crystal & symmetry & case & functional & remark & result \\
\hline
tetragonal AlGaSb2 & P-4m2, tetragonal & B on the Al site, ordered phase of the alloy, optimal growth conditions for incorporation, chemical potentials of 0 eV (B) and -0.48 eV (Al) relative to their elemental references & r2SCAN+rVV10 with HSE06 band edges & not checked against measurements & formation energy E_f of the defect with charge 0 for a Fermi level at the top of the valence band 1.41 eV; formation energy (EF = Eg/2) 1.41 eV \\
θ-Al2O3 & C2/m & N on O's site, on the O site with 3 Al neighbours at a mean 1.79 Å, net spin 0 μB at charge +1 and 1 μB at charge 0 & HISS & a lower electronic state was found; from an extrapolated curve; such barriers missed their lab check, and real ones can be far lower & classical electron trapping barrier from configuration-coordinate potential energy curves, defect charge +1 before capture 0.06 eV \\
amorphous multicomponent oxide with In, Ga and Zn cations in a mole ratio of 3:1:2 & - & In atom (bonded to 6 O; to 5 O without the defect; 3.86 Å from the defect) at an O vacancy (charge +2; the missing O was bonded to 1 In, 2 Ga and 1 Zn; nearest metals Zn at 2.2 Å, Ga at 2.3 Å, Ga at 2.4 Å, In at 2.5 Å and Zn at 3.4 Å) & DFT-r2SCAN & such values missed their lab check, which had only other elements; a learned potential made the glass & ¹¹⁵In nuclear quadrupole coupling constant (C_Q) -206 MHz; quadrupolar asymmetry 0.46 \\
V_O carrying 2 extra F atoms near the HfSiO4/Si(001) heterointerface & - & located 0.4 Å into the amorphous HfSiO4 film from interface 1, the upper (001) silicon surface & DFT-HSE06 & one site in one model; not checked against measurements & binding energy (positive if bound) relative to 2 separate atoms of interstitial F 6.8 Å into the amorphous HfSiO4 (Fermi level at the VBM of Si) 1.66 eV; binding energy (positive if bound) relative to 2 separate atoms of interstitial F 6.8 Å into the amorphous HfSiO4 (Fermi level at mid-gap of Si) 0.54 eV; binding energy (positive if bound) relative to 2 separate atoms of interstitial F 6.8 Å into the amorphous HfSiO4 (Fermi level at the CBM of Si) -0.59 eV \\